Crystal; System; Theory; Remark; Energy of the equally strained crystal that it was cut from relative to the bulk monoclinic (P21/c) phase without strain [meV per cation]
a free-standing (100) film of 6 cation layers cut from antipolar orthorhombic (Pbca) HfO2; indexed on a 10.0 × 5.2 × 5.0 Å cell, at +1.5% biaxial strain, bare; r2SCAN on r2SCAN+rVV10 geometries; not checked against measurements; 59.3
unsupported (011) nanosheet comprising 8 cationic layers of orthorhombic Pca21-ZrO2; polar axis along c, under -1.5% biaxial strain, clean surfaces labeled by the as-cut polarization; one-shot HSE06 on r2SCAN+rVV10 orbitals and geometries; not checked against measurements; 76.9